ordered Ge0.3125Si0.6875 in P1 was studied in the study of doping limits (r2SCAN, against HSE06's band edges), where its n-type dopability limit below the conduction-band minimum (CBM) equals -0.91 eV, its p-type dopability limit above the valence band edge equals -1.51 eV and its min(n-type doping limit below CBM, p-type doping limit above VBM) equals -1.51 eV. ordered CuAl5Te0.2S7.8 in P1 was studied in the study of doping limits (r2SCAN+rVV10, against HSE06's band edges), where its n-type dopability limit below the conduction-band minimum (CBM) equals 0.63 eV, its p-type dopability limit above the valence band edge equals 0.78 eV and its min(n-type doping limit below CBM, p-type doping limit above VBM) equals 0.63 eV. Within the study of doping limits (r2SCAN, against HSE06's band edges), ordered LiSrSb0.75As0.25 in Pmc21 is found to have an n-type dopability limit below the conduction-band minimum (CBM) of -0.20 eV and a p-type dopability limit above the valence band edge of -0.78 eV. Within the study of doping limits (r2SCAN, against HSE06's band edges), Li2ZnSnSe2S2 in P21 is found to have an n-type dopability limit below the conduction-band minimum (CBM) of 1.07 eV. Within the study of doping limits (r2SCAN+rVV10, against HSE06's band edges), K2Sn2O3 in Pmna is found to have an n-type dopability limit below the conduction-band minimum (CBM) of -0.10 eV and a p-type dopability limit above the valence band edge of -0.87 eV.